r²SCAN predicts that interstitial H (charge -1) in amorphous In-Ga-Zn oxide (In:Ga:Zn = 1:3:2) (remark: not checked against measurements; a learned potential made the glass; with the core hole its sign may differ; some sites aren't minima in HSE06; some sites include a lasting rearrangement of the glass; most sites probably have a lower form) has a 1σ of ΔEB(O 1s, initial state) over 31 sites, each averaged over O within 4 Å of the defect, referenced to those atoms without the defect of 0.09 eV.
r²SCAN predicts that interstitial H (charge -1) in a-InGaO (In:Ga = 1:5) (remark: not checked against measurements; a learned potential made the glass; with the core hole its sign may differ; some sites include a lasting rearrangement of the glass; most sites probably have a lower form) has a 1σ of ΔEB(O 1s, initial state) over 32 sites, each averaged over O within 4 Å of the defect, referenced to those atoms without the defect of 0.09 eV.
r²SCAN gives interstitial H (charge +1) in amorphous In-Ga-Zn oxide (In:Ga:Zn = 1:1:2) (remark: not checked against measurements; a learned potential made the glass; with the core hole its sign may differ; some sites include a lasting rearrangement of the glass) a scatter (1σ) of the initial-state O 1s binding-energy shift among 34 sites, each averaged over the non-hydroxyl O within 4 Å of the defect, relative to the same atoms without it of 0.08 eV.
r²SCAN gives an O vacancy holding one H (charge +1) in amorphous In-Ga-Zn oxide (In:Ga:Zn = 1:3:6) (remark: not checked against measurements; a learned potential made the glass; with the core hole its sign may differ; some sites include a lasting rearrangement of the glass) a 1σ of ΔEB(O 1s, initial state) over 24 sites, each averaged over O within 4 Å of the defect, referenced to those atoms without the defect of 0.08 eV.